compound  space group  case  theory  result
ZnCrF5  C2/c  (11-2) slab  r2SCAN+U  γ_surf 0.58 J m⁻²
KCuO  I4/mmm  -  DFT-r2SCAN  static dielectric constant κ 6.2
Ta6Mo5Co  Immm  -  DFT-r2SCAN  maximum magnetic moment on an individual atom 1.25 μB; net magnetization 0.00 T; abs(P(E_F)) 0.00 %; magnetic energy difference ΔE = E_other − E_FM (lowest-energy other order) -21 meV per magnetic atom
indium(II) oxide (InO)  I4/mmm  -  r2SCAN+rVV10  mean atomic volume 18.1 Å³ per atom
ZnBe2Se3  Cc  -  r2SCAN with spin-orbit coupling  overall weight of one spin axis in the VB-edge spin texture with the r2SCAN meta-GGA 51 %; r2SCAN spin splitting at the conduction band minimum 0.000 meV; linear spin-splitting coefficient at the conduction band minimum (r2SCAN) 0.02 eV Å; Rashba contribution to the spin texture at the conduction band edge (r2SCAN) 0.00 %; r2SCAN VBM valley splitting 0.000 meV
Sc3Bi2Se  Fddd  -  anisotropic Eliashberg theory in r2SCAN  T_c (anisotropic Eliashberg, r2SCAN) 0.0 K
CaPbTe2  I4_1/amd  -  MPB, on r2SCAN+rVV10 with the gap of HSE06  shortest wavelength with anomalous dispersion in a waveguide 862 nm
stannite-type Cu2ZnSiTe4  -  -  HSEsol  mean atomic volume 25.9 Å³ per atom
CaSn2Sb2  R-3m  -  r2SCAN+rVV10  transport spin polarization (negative if minority spins dominate) 0.00 %; rms group velocity of electrons at the Fermi energy 4.77 10⁵ m/s; lowest intraband plasma frequency over all polarization directions 0.83 eV; ρ_0λ 200.1 10⁻¹⁶ Ω m²; resistivity–mean free path product along the most favorable axis 173.1 10⁻¹⁶ Ω m²; ρλ along the worst axis 291.0 10⁻¹⁶ Ω m²
Zn9Mn3(PO4)8  P-1  -  r2SCAN+U  K_0 79 GPa
Au3SnP7  P2_1/m  temperature: 300, mass of: P, mass: 137.0  Boltzmann equation in the hybrid HSE06, with P's mass set to 137  phonon ⟨Γ/ω⟩ at room temperature (HSE06, BTE, modified mass for one element) 2.37 %; relative coherence contribution to the lattice thermal conductivity at room temperature (BTE, HSE06, mass of one element modified) 8.05 %; relative contribution of four-phonon processes to the scattering of heat-carrying modes at room temperature, from the HSE06 Boltzmann transport equation with the atomic mass of one element modified 8.3 %; median mean free path for heat conduction at room temperature from the phonon Boltzmann equation with HSE06 and a modified mass for one element 61.1 nm
platinum manganese (MnPt)  P4/mmm  (101) slab  DFT-r2SCAN  γ_surf 1.76 J m⁻²
Cs3MoF6  Fm-3m  -  HSE06 with independent particles  HSE06 Abbe number 73.2; ε_∞ (HSE06-IPA) 2.30; HSE06 absorption coefficient at 193 nm 1.789 per μm
Co6Si2B  P-62m  (21-30) slab  DFT-r2SCAN  γ_surf 2.43 J m⁻²
Cu2BeSiTe4  I-42m  -  r2SCAN+rVV10  aa component of the lattice thermal conductivity tensor at room temperature (BTE with r2SCAN force constants) 15.83 W/m·K; κ_L along b at room temperature (r2SCAN, phonon BTE) 15.83 W/m·K; lattice thermal conductivity along the c axis at room temperature (BTE, r2SCAN) 12.27 W/m·K; κ-weighted median phonon MFP (r2SCAN, BTE, 300 K) 178.8 nm; direction-averaged phonon thermal conductivity of the isotopically pure crystal at room temperature from the Boltzmann transport equation with r2SCAN 15.21 W/m·K; r2SCAN BTE 4ph share of heat-carrying phonon scattering at room temperature 14.6 %
Ti4N  Cmmm  -  r2SCAN+DMFT at 600 K with no U on the anions, paramagnetic, from the conductivity under 0.5 eV  DMFT plasma frequency from the optical conductivity below 0.5 eV 3.24 eV